Calculated properties

calcite-type VBO$_{3}$ by r2SCAN+U → isochoric specific heat at 298 K 0.686 J/(g K)
SrCaYBiO6 (P-1) by DFT-r2SCAN → isochoric specific heat at 298 K 0.395 J/(g K)